Calculated properties

compound, symmetry, system, functional, remark, result
α-quartz SiO2(0001) with a geminal silanol density of 9.7 nm⁻², -, "C atom (bonded to 3 H and Ga; one of 3 alike) of intact adsorbed GaMe3, θ = 0.70 nm⁻²", r²SCAN ΔSCF on r²SCAN+rVV10 geometries, not checked against measurements, core-level C 1s binding-energy shift (relative to C bonded to 3 H and Ga in gaseous GaMe3) -0.86 eV; initial-state part of the C 1s shift (relative to C bonded to 3 H and Ga in gaseous GaMe3) -0.06 eV; final-state (screening) part of the C 1s shift (relative to C bonded to 3 H and Ga in gaseous GaMe3) -0.80 eV
MgCl2 (10-14), -, "reaction Mg* + Cl* + CH4(g) → Mg(CH3)* + HCl(g) at a top Mg atom (originally bonded to 5 Cl), 1.56 nm² surface cell", HSE06-D3(BJ)//r²SCAN+rVV10, not checked against measurements, reaction energy of the ligand's uptake 2.81 eV
"loss of one H atom from adsorbed HCOOH to the Mo(321) surface, leaving HCOO* and H*", -, -, harmonic transition-state theory on r²SCAN+rVV10//rev-vdW-DF2, the same calculation in rev-vdW-DF2 missed its lab check on barriers, "log10 of the forward rate constant in s⁻¹ (200 °C) 7.9; log10 of the forward rate constant in s⁻¹ (300 °C) 8.7; log10 of the forward rate constant in s⁻¹ (400 °C) 9.3; log10 of the backward rate constant in s⁻¹ (300 °C, per site at unit coverages) -5.4; log10 of the reaction probability per collision from the gas (300 °C) 0.0"
β-Si3N4, P63/m, "Al on Si's site next to a vacancy of N, in its lowest form at each charge", HSE06, not checked against measurements, transition level above valence band (0/-1) 3.58 eV; pressure coefficient of the transition level's height above the valence band (0/-1) 13 meV/GPa; pressure coefficient of the transition level's depth below the conduction band (0/-1) 1 meV/GPa
bare RuAl(110), -, "F atom (bonded to C, and to Ru of the surface) of intact adsorbed CF3, coverage 1.00 per nm²", r²SCAN ΔSCF on r²SCAN+rVV10 geometries, "not checked against measurements; at best metastable, as a reacted form is lower", "core-level F 1s binding-energy shift (relative to F bonded to H in gaseous HF, after adding the adsorbate-free surface's work function) -4.10 eV; initial-state part of the F 1s shift (relative to F bonded to H in gaseous HF, after adding the adsorbate-free surface's work function) 0.76 eV; final-state (screening) part of the F 1s shift (relative to F bonded to H in gaseous HF, after adding the adsorbate-free surface's work function) -4.86 eV"
t-phase (P42/nmc) Hf0.5Zr0.5O2 with Si dopants on 6.25% of cation sites and non-charge-compensating vacancies on 1.56% of O sites, -, "stress-free, Hf15Zr15Si2O63 SQS supercell, one configuration", HSE06, "not checked against measurements; the tetragonal cell is distorted, and is tetragonal only on average; the cell is held, and may deform if free", mean optical permittivity 4.64
acetylacetone (enol) adsorbed on bare Pt(111), -, molecularly adsorbed at 0.94 per nm², r²SCAN+rVV10, -, net Bader charge on the adsorbate -0.04 e; work function change on adsorption -1.11 eV
stepped H-covered Si(001)-(2×1) with SB steps of the nonrebonded type, -, "reaction SiHCl3(g) + H* → SiHCl2* + HCl(g) (exchange with a surface group; the two bonds swap partners) at a surface Si atom at a step's edge, 4.73 nm² surface cell", transition-state theory on HSE06-D3(BJ)//r²SCAN+rVV10, not checked against measurements, "log10 of the rate of crossing the barrier in s⁻¹ (from the gas at 1 Torr, per free site, 400 °C) -12.5; log10 of the rate of crossing the barrier in s⁻¹ (from the gas at 1 Torr, per free site, 600 °C) -9.1; log10 of the rate of crossing the barrier in s⁻¹ (from the gas at 1 Torr, per free site, 800 °C) -7.0; log10 of the rate of crossing the barrier in s⁻¹ (from the gas at 1 Torr, per free site, 1000 °C) -5.4; log10 of the rate constant of crossing the barrier in s⁻¹ (from the adsorbed state, 400 °C) -4.4; log10 of the rate constant of crossing the barrier in s⁻¹ (from the adsorbed state, 600 °C) -0.5"
otherwise H-terminated 4H-SiC(000-1) with bilayer steps, -, "reaction H2O(g) → OH* + H* (dissociative adsorption; OH goes to the Si atom and H to the C atom) at an atom of a step's edge and a top atom bonded to it (bare Si and bare C), 2.62 nm² surface cell", r²SCAN+rVV10, this method missed its lab check on barriers, activation barrier (from the adsorbed state) 0.14 eV; transition-state energy (relative to the separated reactants) -0.86 eV; reverse barrier 3.02 eV
wurtzite-structure Al0.75Sc0.25N with 8.33% of its cation sites occupied by La, -, "stress-free, Al32Sc12La4N48 SQS supercell, one configuration", r²SCAN+rVV10, -, effective coordination number of Al 4.0; mean bond length of Al 1.913 Å; effective coordination number of La 4.0; mean bond length of La 2.324 Å; effective coordination number of Sc 4.0; mean bond length of Sc 2.093 Å
a-InGaZnO (In:Ga:Zn = 5:1:3), -, "O atom (bonded to 2 In and 2 Zn; 3.32 Å from the defect) at an O vacancy (charge +2; the missing O was bonded to 1 Ga and 2 Zn; nearest metals Zn at 2.4 Å, Ga at 2.5 Å, Zn at 2.7 Å, Zn at 3.0 Å and Zn at 3.4 Å)", HSE06 on r²SCAN geometries, such values missed their lab check; a learned potential made the glass; includes a lasting rearrangement of the glass, quadrupole coupling C_Q of ¹⁷O -2.55 MHz
Al(CH2CHCH2)Cl2 adsorbed on Al/Ni-terminated NiAl(110), -, -, RPBE//rev-vdW-DF2, the same calculation in rev-vdW-DF2 missed its lab check, "adsorption energy (negative if bound) -0.62 eV; formation energy (against Al(s), CH4(g), HCl(g) and H2(g)) 1.02 eV"
gas-phase dissociation TiCl2(NMe2)2 → TiCl(NMe2)2 + Cl, -, -, B2GP-PLYP-D3(BJ)//ωB97X-D3(BJ), not checked against measurements, bond dissociation energy at 0 K 4.76 eV
the reaction CO2* → CO* + O* on Ru(0001) precovered with 11.8 O per nm², -, 1.02 nm² cell, RPBE//rev-vdW-DF2, not checked against measurements, reaction energy (each species adsorbed separately) 0.39 eV
clean (100) surface of TiN, -, "C atom (bonded to H and 2 C, and to Ti of the surface) of intact adsorbed (benzene)(1,3-cyclohexadiene)ruthenium, θ = 0.86 nm⁻²", r²SCAN ΔSCF on r²SCAN+rVV10 geometries, "its lab check passed, but had no case like this; partly dissociated, with a bond stretched by over 18%", "core-level C 1s binding energy (from the Fermi level, calibrated to one measured line) 284.52 eV"
tetragonal Ga3Ta, "I4/mmm, tetragonal", r2SCAN-relaxed structure, HSE06 + Boltzmann transport with a constant mean free path, the same calculation in r2SCAN missed its lab check; the mean Hall coefficient's sign depends on the scattering that is assumed, ordinary weak-field Hall coefficient at 295 K (negative if electron-like) (field along a) -14.9 ×10⁻¹⁰ m³/C; ordinary weak-field Hall coefficient at 295 K (negative if electron-like) (field along c) 30.1 ×10⁻¹⁰ m³/C; ordinary weak-field Hall coefficient at 295 K (negative if electron-like) (averaged over directions) 0.122 ×10⁻¹⁰ m³/C
the gas-phase reaction SiFCl3 → SiCl3 + F, -, -, a collision-limit estimate on PBE0-D3(BJ), not checked against measurements, log10 of an upper bound on the high-pressure rate constant in s⁻¹ (200 °C) -50.1; log10 of an upper bound on the high-pressure rate constant in s⁻¹ (300 °C) -38.3; log10 of an upper bound on the high-pressure rate constant in s⁻¹ (400 °C) -30.0
"Si3H8(ads) → SiH3SiHSiH3(ads) + H(ads) on NiSi(010) (Ni/Si termination, b < a < c)", -, -, rev-vdW-DF2, this method missed its lab check; further bonds break past the saddle, energy of the transition state relative to the gas-phase reactant -1.49 eV
the reaction SiCl2I2* → SiCl2I* + I* on Si-terminated NiSi2(111), -, -, optB88-vdW//rev-vdW-DF2, not checked against measurements, reaction energy (each species adsorbed separately) -1.25 eV
one H2O molecule incorporated in a-InGaZnO4 (intact or as two OH groups), -, "at a site beside a void where it rests at charge 0 as two hydroxyls, with O bonded to Zn at 2.01 Å, Zn at 2.06 Å, In at 2.20 Å, and O bonded to Ga at 2.02 Å, In at 2.12 Å, Fermi level at the conduction band minimum, against water vapour", r2SCAN, "a learned potential made the glass; not checked against measurements, and a related check on crystals missed; without dispersion; one site in one model", formation energy (charge 0) -1.14 eV
gaseous Ga(NHMe)3, -, name: tris(methylamido)gallium, PBE0-D3(BJ)//ωB97X-D3(BJ), not checked against measurements; the ion is at best metastable, adiabatic electron affinity -0.14 eV; anion vertical detachment energy 0.65 eV
the reaction Al(acac)* → Al* + acac* on Rh(211), -, acac: acetylacetonate, rev-vdW-DF2, -, Al-O distance in the transition state (breaking bond) 2.43 Å; magnitude of the transition state's imaginary frequency (rigid slab) 65 cm-1; net Bader charge on the adsorbate in the transition state 0.86 e; zero-point correction to the forward barrier -0.02 eV
H at the coincidence interface of Cu(111) with Ru(0001), -, "one solute atom per 0.72 nm², matched at 13:12 surface cells, rotated by 16.1°, Ru strained by -2.7% and -2.7%", RPBE, "the same calculation in r2SCAN missed its lab check; an idealized interface, with no sites tried inside the Ru; the conductor would break within itself first", Rice-Wang change in the work of separation per solute atom (negative if embrittling) (solute on the Cu fracture surface) -0.25 eV
clean (-111)-oriented monoclinic HfO2 surface, -, "C atom (bonded to 3 H and N; one of 4 alike) of intact adsorbed Hf(NEtMe)4, θ = 0.76 nm⁻²", PBEsol ΔSCF on r²SCAN+rVV10 geometries, not checked against measurements, core-level C 1s binding-energy shift (relative to C bonded to 3 H and N in gaseous Hf(NEtMe)4) -0.68 eV
"aqueous conversion of [GeF(OH)3(H2O)] (trigonal bipyramidal, singlet) to [GeF(OH)3] (tetrahedral, singlet)", -, any H2O consumed or released counted as liquid water, LC-ωPBE-D3(BJ)/SMD//B3LYP-D4 with no outer waters, not checked against measurements, standard Gibbs energy change at 25 °C -10.9 kJ/mol
acid hydrolysis of the Si–C bond in Si(OH)F2-CH2SiH3 (a cluster model of SiC or SiCO) by H3O⁺ in aqueous solution, -, "3 additional explicit water molecules, 1 M etchant, associative mechanism", r²SCAN-D4/SMD//B3LYP-D4, "this method missed its lab check; a structure keeps a stray imaginary mode; probably too high, as the hydronium must stay beside the bond", "Gibbs energy of the intermediate relative to the separated reactants (adduct, 25 °C) 56.5 kJ/mol"
monolayer MoS2 with 1.4 × 10¹⁴ cm⁻² of adsorbed hydrogen, -, "reaction 1/2 H2(g) → H(surface), 1.40 nm² surface cell", HSE06//r²SCAN+rVV10, not checked against measurements, mean reaction energy (from zero up to this coverage) 1.53 eV
the aqueous equilibrium [Fe(H2O)6]³⁺ + C2H7NO ⇌ [Fe(C2H7NO)(H2O)5]³⁺ + H2O, -, "ligand, in any protonation state: ethanolamine", r²SCAN-D4/SMD//B3LYP-D4 with no outer waters, the same calculation in ωB97M-V/SMD missed its lab check; the method's mean absolute error on like measurements is 8.8 log units, log10 of the binding constant at 25 °C 16.3
GaO2 → GaO + O (gas phase), -, -, r²SCAN-D4//ωB97X-D3(BJ), not checked against measurements, bond dissociation energy at 0 K 3.36 eV
H_i near the SiO2/4H-SiC interface on the polar c-plane faces, -, "1.1 Å into the amorphous SiO2 from interface 2, the C face, (000-1), of 4H-SiC against SiO2, bonded to 1 O at charge +1, bonded to 1 O at charge -1, Fermi level at the VBM of 4H-SiC, against H2 molecules", HSE06, one site in one model; probably a metastable form; not checked against measurements, formation energy (charge 0) 1.68 eV
clean tungsten (110) surface, -, "reaction HfCp(NMe2)3 → Hf(C5H5)(NMe2)2* + NMe2* (HfCp(NMe2)3 = (cyclopentadienyl)tris(dimethylamido)hafnium), 1.13 nm² supercell", r²SCAN+rVV10, this method missed its lab check on barriers; crowded by its periodic images; the adsorbed molecule has a nearly broken bond, activation barrier (from the adsorbed state) 1.19 eV
cubic gallium arsenide, "F-43m, cubic", "Be_Ga at the Ga core of the 90° Shockley partial dislocation, Burgers vector 1/6⟨112⟩, line along ⟨110⟩, glide plane (111), core structure: glide set, with the double-period reconstruction, one defect per 16.0 Å of line", HSE06 on r²SCAN geometries, not checked against measurements, "most stable charge state (at the core, Fermi level at mid-gap) 1 e; most stable charge state (in the bulk, Fermi level at mid-gap) -1 e"